tetragonal KCa₂Fe₄As₄F₂ (I4/mmm) was studied in r²SCAN, where its number of 4p electrons per arsenic atom in filled states equals 4.2, its occupied As 4p band centre relative to EF equals -2.98 eV, its number of 2p electrons per fluorine atom in filled states equals 5.8 and its occupied F 2p band centre relative to EF equals -6.77 eV.